We ran r²SCAN on tetragonal tin fluoride SnF$_2$ [I4mm, #107] and found that its heat of formation is -2.29 eV/atom. Measurements on SnF2 (monoclinic, C2/c) find a formation enthalpy of -649 kJ/mol.
When hexagonal elpasolite Cs$_2$NaAlF$_6$ [R-3m, #166] is calculated with r²SCAN+rVV10, the heat of formation is -3.49 eV/atom.
When monoclinic Tm-Cd-Zn compound Tm$_2$Cd$_6$Zn [C2/m, #12] is calculated with r²SCAN, the heat of formation is -0.26 eV/atom.
When tetragonal Ba-Sr-Tl compound BaSrTl$_6$ [P4/mmm, #123] is calculated with r²SCAN, the heat of formation is -0.30 eV/atom.
We ran r²SCAN on rhombohedral Ca$_3$SbN [R-3m, #166] and found that its heat of formation is -1.26 eV/atom.
We ran r²SCAN+rVV10 on tetragonal europium telluride EuTe$_2$ [P4/nmm, #129] and found that its heat of formation is -1.34 eV/atom.
When LiOH [P4/nmm] is calculated with HSE06+D3, the heat of formation is -1.66 eV/atom. In experiments on LiOH (P4/nmm), the formation enthalpy is -487.23 kJ/mol (298 K).
When orthorhombic yttrium iridium carbide Y$_2$Ir$_2$C [Pmmm, #47] is calculated with r²SCAN+rVV10, the heat of formation is -0.60 eV/atom.
We ran r²SCAN on orthorhombic strontium phosphide Sr$_3$P$_4$ [Fdd2, #43] and found that its heat of formation is -1.15 eV/atom.
When poyarkovite (Hg$_3$OCl) is calculated with r²SCAN, the heat of formation is -0.47 eV/atom.
When monoclinic MgTaC$_2$O$_5$ [C2/m, #12] is calculated with r²SCAN+rVV10, the heat of formation is -2.09 eV/atom.
When orthorhombic Zr-Os-Be compound ZrOsBe [Pnma, #62] is calculated with GGA-PBEsol, the heat of formation is -0.38 eV/atom.
We ran r²SCAN on tetragonal Yb-Ag compound YbAg$_4$ [I4/m, #87] and found that its heat of formation is -0.18 eV/atom.
We ran r²SCAN on tetragonal iron gallium nitride FeGaN$_2$ [I-42d, #122] and found that its heat of formation is -0.34 eV/atom.
When Sr3Sc2O5I2 [I4/mmm] is calculated with r²SCAN+rVV10, the heat of formation is -3.18 eV/atom.
We ran r²SCAN+rVV10 on LiAgBeF4 [I-4] and found that its heat of formation is -2.73 eV/atom.